Calculated properties

Formula, Space group, Case, Functional, Remark, ΔH_sol (elemental solute reference) [eV]
SrRuO3, R-3c, dilute solid solution of cobalt, r2SCAN, it replaces Ru; with a chemical potential of -1.2 eV for the replaced atom, -1.98